At the SevenNet-0 (machine-learned potential) level, SnPb3CGe3 [Cm] shows a G_Hill of 7.17 GPa, a VRH Young's modulus of 20.44 GPa, a Hill-averaged Poisson ratio of 0.425, a longitudinal sound velocity vl (polycrystalline) of 2.812 km s⁻¹, a shear sound speed (polycrystalline) of 1.015 km s⁻¹ and a Debye temperature from elastic constants of 111.8 K.
According to PBE+D3(BJ), Al3B5N4P4 [Cm] ([100] axis strained uniaxially by -4.5%) has an average volume per atom of 11.3 Å3/atom.